Calculated properties

formula, space group, case, theory, remark, result, observed
SrMnTeO6, P312, "(11-20) surface, 5.1 Å film", PET-OMat-S (machine-learned potential), -, surface energy 1.00 J/m2, -
tetragonal V₃S₂, I4/mmm, "two-dimensional crystal, 1 ML", MS-B86bl, doubtful, density of states within about 0.2 eV of the Fermi level 0.560 states/eV per atom, -
tetragonal InGaAs₂, I-42m, "tin-for-indium substitution (site 1 of 2), site fraction 1/8", HSE06 hybrid DFT, -, computed widest gap near the Fermi level 0.497 eV; computed gap between filled and empty levels 0.000 eV, "Ga0.5In0.5As (alloy): band gap = 0.8 eV (polycrystal, 100 K, direct, n = 5e16 to 2.5e18 cm-3, photoconductivity)"
monoclinic Fe₅Co₃NiPd, Cm, -, r2SCAN meta-GGA, doubtful: the cell and its end members may not have kept one structure, energy of mixing from Fe5Co3Ni2 and Fe5Co3Pd2 in the C2/m structure 18.53 meV/atom, -